At the r2SCAN with semicore states level, an In atom (bonded to 6 O at 2.12 to 2.40 Å) in amorphous multicomponent oxide with In, Ga and Zn cations in a mole ratio of 3:1:1 (pristine, quenched model 4) (remark: such values missed their lab check, which had only other elements; a learned potential made the glass) shows a quadrupole coupling C_Q of ¹¹⁵In of 209 MHz. At the GGA-PBEsol level, zinc oxide (#186) (wurtzite-type, sheared along [-12-10] on (10-11) with the remaining stresses relaxed to zero) shows a true shear stress (at 1.4% shear strain) of 0.54 GPa, a true shear stress (at 3.5% shear strain) of 1.35 GPa, a true shear stress (at 7% shear strain) of 2.67 GPa, a true shear stress (at 10.5% shear strain) of 3.94 GPa, a true shear stress (at 14% shear strain) of 5.10 GPa and a true shear stress (at 17.5% shear strain) of 6.15 GPa. According to r2SCAN+rVV10, the reaction O-H* + AlH3(NMe3) → O-AlH2(NMe3)* + H2 (AlH3(NMe3) = trihydrido(trimethylamine)aluminium) on SiOCH, modeled as methylated amorphous SiO2 with 2.8 Si-CH3 and 1.4 OH per nm² (surface cell area 1.45 nm²) (remark: one patch of a glass that a learned potential made; the slab may have a lower form) has a length of the new Al-O bond in the product of 1.74 Å. According to harmonic transition-state theory on RPBE//rev-vdW-DF2, surface decomposition of SiF3CH3* to SiF2CH3* + F* on the Si termination of CoSi2(111) (remark: the reactant is unbound in this method, so this means little) has a log10 of the forward rate constant in s⁻¹ (200 °C) of -2.9, a log10 of the forward rate constant in s⁻¹ (300 °C) of -0.3 and a log10 of the forward rate constant in s⁻¹ (400 °C) of 1.5. At the r²SCAN level, Cu at a Σ = 13 (510)[001] symmetric tilt GB in body-centred cubic Mo (substitutional at a Mo site 1.3 Å from the GB plane, one solute per 0.76 nm²) (remark: this method missed its lab check) shows a segregation energy from a substitutional site in bulk Mo (negative if bound) of -0.94 eV. According to r2SCAN+rVV10, the reaction SiMe3* → SiMe2* + Me* (further dissociation; following SiMe3(NMe2) → SiMe3* + NMe2*; the grafted Si is bonded to one Al of the surface) on bare Al(111) (1.10 nm² cell) (remark: not checked against measurements) has an activation barrier (from the start of the path) of 1.30 eV and a reverse barrier of 1.01 eV. At the rev-vdW-DF2//r2SCAN+rVV10 level, the reaction O-H* + Ru(EtCp)2 → O-Ru(EtCp)* + EtCpH (Ru(EtCp)2 = bis(ethylcyclopentadienyl)ruthenium) at a full inhibitor layer of 3-hexyne (bound by hexyne + H* → C6H11*; 2.5 per nm²) on amorphous HfO2 with 6.7 OH per nm² (1.19 nm² cell) (remark: not checked against measurements; one patch of a glass that a learned potential made) shows a reaction energy (from the separated reactants to the separated products) of 1.81 eV. At the r2SCAN+rVV10 level, one NO molecule in Si44N62H26 model of a-SiN:H with 20% hydrogen content (in one cell's bottleneck window, ringed by 9 silicon and 9 nitrogen atoms, centered 1.69 Å from the nearest atom of the unperturbed matrix, closest approach 1.93 Å between oxygen and hydrogen) (remark: not checked against measurements; the glass is a bond-switching model; the search can miss sites where the gas takes an electron or reacts; for the intact gas, which may also react with the glass; a lower site may be missing) shows a barrier to diffusion (highest point of the easiest path through the glass, relative to the lowest site) of 0.96 eV. According to harmonic transition-state theory on RPBE//rev-vdW-DF2, SiICH2CHCH2* → CH2CHCH2* + SiI* on Si-terminated RhSi(011) (MnP type, lattice parameters b < a < c) has a log10 of the forward rate constant in s⁻¹ (200 °C) of 6.2, a log10 of the forward rate constant in s⁻¹ (300 °C) of 7.6, a log10 of the forward rate constant in s⁻¹ (400 °C) of 8.7 and a log10 of the backward rate constant in s⁻¹ (300 °C, per site at unit coverages) of 5.7. At the scalar-relativistic MP2 level, an isolated He⁰–Re⁰ atom pair (lowest-energy state found, separate α and β spatial orbitals) (remark: unlike r2SCAN's) shows a net number of unpaired spins (1 Å apart) of 1. At the HSE06 on r2SCAN geometries level, an H atom (neighbours Zn at 1.68 Å (which has 3 O), In at 1.97 Å (4 O); nearest O at 2.50 and 2.56 Å) at interstitial H (charge -1; as H on metal; nearest metals Zn at 1.7 Å, In at 2.0 Å, Zn at 2.5 Å, Ga at 3.1 Å and Zn at 3.1 Å) in amorphous multicomponent oxide with In, Ga and Zn cations in a mole ratio of 1:1:2 (remark: such values missed their lab check, which had only other elements; a learned potential made the glass; usually not the lowest form at this charge; the sign means little, as η is near 1) shows a quadrupole coupling C_Q of ²H of 0.039 MHz and a field-gradient asymmetry η of 0.92. At the B2GP-PLYP-D3(BJ)//ωB97X-D3(BJ) level, the gas-phase dissociative ionization e⁻ + GaMe(NiPr2) → Ga(NiPr2) + CH3⁺ + 2 e⁻ (remark: not checked against measurements) shows a thermochemical threshold energy at 0 K of 10.78 eV. According to r2SCAN+rVV10, the reaction MoO2Cl2 → MoO2Cl* + Cl* (dissociative adsorption) on bare amorphous InGaZnO4 (1.16 nm² cell) (remark: one patch of a glass that a learned potential made) has a length of the new Mo-O bond in the product of 2.16 Å and a length of the new Cl-Zn bond in the product of 2.33 Å. At the r2SCAN+rVV10 level, the etch step CF3I(g) → CF3 (on 1 O and 2 Sr) + I (on 2 Sr) (CF3I breaking its C-I bond) on bare tetragonal SrTiO3(001), SrO-ended (1.21 nm² cell) shows a I-C distance at the transition state (a bond that the reaction breaks) of 2.52 Å and a lower bound on the transition state's imaginary frequency of 285 cm-1. According to ωB97M-V//ωB97X-D3(BJ), the reactant complex of the gas-phase reaction MoOCl4 + Si(OH)(OSiH3)3 → Mo(OSi(OSiH3)3)(OH)Cl4 (singlet; second reactant: a molecular model of a lone silanol; surface modeled: silica) (remark: not checked against measurements) has an enthalpy at 298 K relative to the separated reactants of -71.0 kJ/mol. According to rev-vdW-DF2, Ta_Mo–V_Te complex in free-standing monolayer 2H-MoTe2 (remark: such values missed their lab check) has a transition level above valence band (+1/0) of -0.21 eV, a transition level below conduction band (+1/0) of 1.32 eV, a transition level relative to the vacuum level (+1/0) of -5.29 eV, a transition level above valence band (0/-1) of 0.36 eV, a transition level below conduction band (0/-1) of 0.75 eV and a transition level relative to the vacuum level (0/-1) of -4.72 eV. At the DLPNO-CCSD(T)/CBS//B3LYP-D4 plus ωB97M-V/SMD solvation level, the wet-etch step in which liquid water breaks the Si-H bond of the silicon model cluster Si(SiH3)2F-H (associative pathway in pure water, 3 extra explicit H2O) (remark: this method missed its lab check; the change with temperature is unreliable) shows a log10 of the Eyring rate per bond in s⁻¹ (80 °C, in pure water) of -1.6 and a log10 of the Eyring rate per bond in s⁻¹ (160 °C, in pure water) of -0.4. At the LAK on r2SCAN geometries level, rhombohedral (R3m) InGaZnO4 in which 1.56% of the O is replaced by H ([H] = 7.7×10²⁰ cm⁻³) (crystal with Ga and Zn in separate layers, periodic array of neutral dopants, site beside 1 Ga and 3 Zn, at the undoped r2SCAN lattice, no spin-orbit coupling) (remark: not checked against measurements) shows a shift of the valence band edge on doping (aligned at the host's cores) of -0.055 eV, a spectral weight kept by the valence band edge of 86 %, a share of the valence band edge on H of 0.0 %, a shift of the conduction band edge on doping (aligned at the host's cores) of 0.096 eV, a spectral weight kept by the conduction band edge of 95 % and a share of the conduction band edge on H of 1.2 %. At the B2GP-PLYP-D3(BJ)//ωB97X-D3(BJ) level, the electron-induced cleavage of a free Ir(OH)3 molecule into neutral Ir(OH)2, the OH⁺ fragment ion and 2 outgoing electrons (remark: not checked against measurements; a ground state's spin is unsure) shows a thermochemical threshold energy at 0 K of 16.30 eV. At the r2SCAN+rVV10//rev-vdW-DF2 level, the reaction Mo(N(CH3)2)3* → Mo(N(CH3)2)2* + N(CH3)2* on Si-terminated tetragonal MoSi2(112) (remark: this method puts whole depositions too far uphill) shows a reaction energy (each species adsorbed separately) of -1.06 eV. According to RPBE//rev-vdW-DF2, the elementary step *AlBr → *Al + *Br on W(110) (remark: this method puts whole depositions too far uphill) has a reaction energy (each species adsorbed separately) of 0.06 eV. At the r²SCAN level, an O atom (bonded to 4 In at 2.08 to 2.27 Å) in am-In2O3 (pristine, quenched model 3) (remark: such values missed their lab check; a learned potential made the glass) shows a quadrupole coupling C_Q of ¹⁷O of -2.16 MHz and a field-gradient asymmetry η of 0.51. At the a collision-limit estimate on PBE0-D3(BJ) level, the gas-phase reaction HfF4(NH2Me) → HfF4 + MeNH2 (remark: not checked against measurements) shows a log10 of an upper bound on the high-pressure rate constant in s⁻¹ (200 °C) of 5.9, a log10 of an upper bound on the high-pressure rate constant in s⁻¹ (300 °C) of 7.9 and a log10 of an upper bound on the high-pressure rate constant in s⁻¹ (400 °C) of 9.3. According to r²SCAN, an In atom (neighbours O at 2.10, 2.11, 2.18, 2.19 and 2.26 Å; nearest metal Ga at 3.17 Å; 5.65 Å from the defect) at an O vacancy (charge +1; the missing O was bonded to 1 In and 3 Zn; nearest metals In at 2.0 Å, Zn at 2.4 Å, Zn at 2.5 Å, Zn at 2.7 Å and Zn at 3.7 Å) in amorphous multicomponent oxide with In, Ga and Zn cations in a mole ratio of 5:1:6 (remark: a learned potential made the glass; this form is never the stable one in HSE06) has a net s spin on the atom (in its PAW sphere) of 0.004 electrons, a net p spin on the atom (in its PAW sphere) of 0.002 electrons and a net d spin on the atom (in its PAW sphere) of 0.001 electrons.